First-principles data

Q: What does r2SCAN+rVV10 give for an N atom (in H3N2; bonded to 2 H and N, and to Zn of the surface; donating an H bond to O) of the adsorbed product of the step OH* + N2H4 → NHNH2* + H2O on hydroxylated wz-ZnO(0001) (5.6 μ-OH nm⁻²) (adsorbate coverage of 0.92 per nm²) (remark: the slab has an unscreened polarization field; the product may have lower forms)?
A: The minimum N–H bond length is 1.02 Å, the longest N–H bond is 1.04 Å, the bond length d(N-N) is 1.46 Å, the N–Zn(surf) bond length is 2.06 Å, the H···O hydrogen-bond length (as donor) is 1.81 Å and the height h above the top non-H atom of the adsorbate-free slab is 0.5 Å.

Task: estimate the rev-vdW-DF2 result for an ordered monolayer of the carboxylic acid C12H25NO2 (R-COOH → RCOO* + H*, R = 11-aminoundecyl, H* on a surface anion) on clean alpha-Al2O3 (0001) (packing density 3.41 molecules/nm², 2 per supercell) (remark: not checked against measurements).
Answer: average reaction energy per adsorbate (uncoated surface and gas as reference, negative = favourable) -3.24 eV and grafting energy per unit area from the vapour onto the ungrafted surface (negative = favourable) -11.0 eV/nm²